Calculated properties

Within r2SCAN+D4, orthorhombic CaHN (Pnma, #62) is found to have a computed Eg (direct) of 2.597 eV.